Calculated properties

## Pt3Te2 [R32], (11-20)-oriented surface
r2SCAN results
surface formation energy: 0.78 J m-2